Simulation summary

B3LYP-D4/C-PCM gives the fourth intermediate in the aqueous cleavage of the Si-N bond of Si(NH2)2(OH)-NH2 (a cluster model of silicon nitride) by HF with HCl (3 further explicit waters, etchant at 1 mol/L, its parts already together, associative path; at this point: adduct) a Si–N distance to the leaving group of 1.954 angstrom, a Si–F bond distance (new bond) of 1.720 angstrom and a ∠(new ligand–central atom–leaving group) of 86 degrees.
DD-PBE0 on HSE06 geometries gives Ir incorporated on the Si sublattice in quartz (SiO2) [P3221] (charge -1, spin 1, about C2 symmetry, nucleus: O with 1 Si at 1.60 Å and 1 Ir at 1.94 Å, 1.94 Å from the atom with the most spin, mean of 2 alike) (remark: the sign means little, as η is near 1) a ¹⁷O CQ of 4.87 MHz.
r2SCAN+rVV10//rev-vdW-DF2 gives CH3CH2I* → CH3CHI* + H* on Ru(0001) with 1.3 2,4-dimethylpentadienyl ligands per nm² preadsorbed (1.59 nm² cell, dmpd: 2,4-dimethylpentadienyl) (remark: the same calculation in rev-vdW-DF2 missed its lab check on clean surfaces' barriers; any barrier to entering the layer is left out; only an estimate, as no saddle converged; further bonds break past the saddle) a transition-state energy relative to the gas-phase reactant of -0.58 eV.
r2SCAN ΔSCF on r2SCAN+rVV10 geometries gives a Cl atom (bonded to Ta of the surface; one of 3 alike) of reacted PCl3 (split into P (on N and Ta) and 3 × Cl (on Ta)) on TaN(100) (cubic, clean, distorted) (coverage 0.65 per nm²) (remark: its lab check passed, but had no case like this; the thin slab distorts; the surface is metastable, as it has a lower form; the slab is probably too thin, so it may be 0.4 eV off; other products may be lower) a BE(Cl 2p3/2) relative to the Fermi edge with single-line experimental calibration of 198.18 eV.
r2SCAN on HSE06 geometries predicts that Al incorporated on the B sublattice in h-BN (at the measured lattice, charge -1, spin 1/2, about Cs symmetry, nucleus: N with 3 B at 1.43 to 1.49 Å, 1.49 Å from the atom with the most spin, mean of 2 alike) (remark: this charge is never the stable one; in a test radical the isotropic part was over 25% off the all-electron value) has a ¹⁴N isotropic hyperfine coupling constant of 12.3 MHz and a ¹⁴N anisotropic hyperfine constant b (A∥ = a + 2b) of 2.15 MHz.
HSE06 gives a substitutional Ir dopant in C [Fd-3m] (charge 0, spin 1/2, about C3v symmetry, nucleus: C with 4 C at 1.52 to 1.55 Å, 4.01 Å from the atom with the most spin, mean of 3 alike) a smallest-magnitude principal component of the carbon-13 HFC tensor of 14.1 MHz, a ¹³C hyperfine tensor eigenvalue with the second-largest absolute value of 14.3 MHz, a principal ¹³C hyperfine coupling constant of largest magnitude of 18.5 MHz and a core polarisation term of the ¹³C isotropic HFCC of -1.10 MHz.
transition-state theory with Eckart tunneling on PBE0-D3(BJ)//ωB97X-D3(BJ) predicts that the gas-phase reaction Al(CH3)I2 + HI → AlI3 + CH4 (remark: the same calculation in ωB97M-V missed its lab check on rates) has a log10 of the high-pressure-limit rate constant (cm³ molecule⁻¹ s⁻¹) at 100 °C of -15.2, a log10 of the high-pressure-limit rate constant (cm³ molecule⁻¹ s⁻¹) at 200 °C of -15.0, a log10 of the high-pressure-limit rate constant (cm³ molecule⁻¹ s⁻¹) at 300 °C of -14.8 and a log10 of the high-pressure-limit rate constant (cm³ molecule⁻¹ s⁻¹) at 400 °C of -14.6.
r2SCAN+rVV10 gives the reaction OH* + HCOOH → O2CH* + H2O (surface group's replacement) on hydroxylated bixbyite In2O3(111) with 3.4 bridging OH/nm² (1.78 nm² cell) (remark: not checked against measurements) a best-site reaction energy including product desorption, from separated reactants to separated products (best of the sites found) of -0.97 eV.
r2SCAN predicts that B substituting for Si at the coincidence interface of Si-terminated NiSi2(111) with O-terminated α-quartz SiO2(0001) (one solute atom per 0.88 nm², matched at 7:4 surface cells, rotated by 19.1°, SiO2 strained by 2.4% and 2.4%) (remark: this method missed its lab check; an idealized interface, with no sites tried inside the SiO2; the partner has distorted; the conductor would break within itself first; the bare oxygen-rich face may have a lower form) has a Rice-Wang change in work of separation per solute atom, solute on the NiSi2 fracture surface (negative if embrittling) of 0.14 eV and a segregation-induced change in W_sep per unit area (solute staying on the NiSi2 fracture surface) of 0.03 J m-2.
TASK on r2SCAN+rVV10 geometries gives (0001)-oriented wurtzite-type AlN between Ru(0001) electrodes at zero bias (8 cation planes thick, hcp Ru strained to fit the film, abrupt single-domain model, with 2/3 N added for each outermost cation at its top interface, polarized toward the top interface) (remark: the same calculation in HSE06 missed its lab check) an electron Schottky barrier height with polarization pointing away from the interface of 3.96 eV, a Schottky barrier for electrons ΦBn (P toward the contact) of 3.84 eV, a depth of the valence-band maximum below the electrode Fermi level (P away from the interface) of 2.05 eV and a depth of the valence-band maximum below the electrode Fermi level (P toward the interface) of 2.17 eV.
r2SCAN gives an O atom (bonded to 3 In; 1.49 Å from the defect) at interstitial H (charge +1; as a hydroxyl; nearest metals In at 2.4 Å, In at 2.4 Å, In at 2.8 Å, In at 2.9 Å and In at 2.9 Å) in a-InGaO (In:Ga = 3:1) (remark: such values missed their lab check; a learned potential made the glass) a C_Q(¹⁷O) of 4.21 MHz and a quadrupolar asymmetry of 0.52.
r2SCAN on r2SCAN+rVV10 geometries gives a free-standing (101) slab of tetragonal (P42/nmc) ZrO2 with 6 cation layers (indexed on a 3.6 × 3.6 × 5.2 Å cell, with 2 H2O taken up on each face, doped with 1 La for Zr and 1 interstitial H per 45 Å² cell, dopants in the middle layers) (remark: not checked against measurements; sensitive to the arrangement of H) an abs. change in face-to-face E_vac offset (doped vs. undoped) of 0.60 eV.
PBE0-D3(BJ)/SMD//B3LYP-D4 gives the rupture of the Si–N linkage upon H2PO4⁻ attack on Si(OH)3–NHSi(OH)3 (a molecular model of silicon nitride) in aqueous media (3 further explicit waters, etchant at 1 mol/L, associative path) (remark: this method missed its lab check; the change with temperature is unreliable; ωB97M-V's Si-N barriers are far below those from measured etch rates) a lg(k/s⁻¹) per bond from Eyring theory at 80 °C and c(etchant) = 1 mol/L of 3.6 and a lg(k/s⁻¹) per bond from Eyring theory at 160 °C and c(etchant) = 1 mol/L of 4.0.
RPBE on rescaled rev-vdW-DF2 geometries gives substitutional Mg at a top-layer Si site of Ni/Si-terminated NiSi(010) (axes b < a < c) (remark: the same calculation in rev-vdW-DF2 missed its lab check on pure metals) a substitutional formation energy E_form (Mg supplied by solid magnesium, Si removed to solid silicon) of -0.27 eV and an E_segr from a like site at 5.0 Å depth to this site (negative if exothermic) of -1.02 eV.
r2SCAN+rVV10 predicts that wurtzite AlN alloyed with In and Lu at 4.17% and 4.17% of the cation sites, respectively (stress-free, one quasi-random Al44In2Lu2N48 cell, uniform polarization reversal through the layered hexagonal structure) has a VTS per cation of 20.39 Å3, a c/a ratio at the transition state of 1.290 and a calculated bandgap (at the transition state) of 3.30 eV.
LAK on r2SCAN geometries predicts that a Ga atom (bonded to 4 O; 2.42 Å from the defect) at interstitial H (charge +1; as a hydroxyl; nearest metals Ga at 2.4 Å, Ga at 2.5 Å, Ga at 2.6 Å, In at 2.8 Å and Ga at 2.8 Å) in a-InGaO (In:Ga = 1:5) (remark: such values missed their lab check; a learned potential made the glass) has a NQCC C_Q for Ga-71 of 17.8 MHz.